First-principles data

We ran DFT (PBEsol) on RhNi$_{3}$CuAl$_{5}$ (P4mm, No. 99) and found that its density of states within about 0.2 eV of the Fermi level is 0.358 states/eV per atom.